1. MgCd4O5 (I-4), N substituting for O (next to 4 Cd), 1 in 20: r2SCANh calculated widest gap near the Fermi level 0.581 eV, calculated gap between filled and empty levels 0.581 eV, net spin moment of the cell 1 μB, largest spin moment on one atom 0.521 μB